Computed values

Task: estimate the MACE-MPA-0+D3(BJ) (machine-learned potential) result for Hf3 S2 Se6 Ti1 (P3m1, no. 156).
Answer: G_H 24.02 GPa, Hill-averaged Young's modulus 57.86 GPa, elastic tensor component C11 119.6 GPa, elastic tensor component C12 19.11 GPa, elastic tensor component C13 5.85 GPa and elastic tensor component C33 38.78 GPa

Q: What does MACE-MPA-0 (machine-learned potential) give for As1 Lu1 O3 (R3m, no. 160)?
A: The G_H is 28.78 GPa, the Hill-averaged Young's modulus is 76.96 GPa, the Poisson's ratio (Voigt–Reuss–Hill average) is 0.337, the polycrystalline longitudinal sound velocity is 4.431 km s⁻¹, the polycrystalline transverse sound velocity is 2.198 km s⁻¹ and the Debye temperature from elastic wave velocities is 287.9 K.

Task: estimate the PET-OMat-S (machine-learned potential) result for Co1 Pd1 Pt2 (P4/mmm, no. 123).
Answer: G_H 74.07 GPa, Hill-averaged Young's modulus 197.3 GPa, elastic tensor component C11 263.3 GPa, elastic tensor component C12 173.9 GPa, elastic tensor component C13 157.9 GPa and elastic tensor component C33 259.4 GPa

Task: estimate the MACE-MPA-0 (machine-learned potential) result for In7 N1 P6 (R3m, no. 160).
Answer: G_H 28.10 GPa, Hill-averaged Young's modulus 74.38 GPa, elastic tensor component C11 112.7 GPa, elastic tensor component C12 51.13 GPa, elastic tensor component C13 44.80 GPa and elastic tensor component C33 125.8 GPa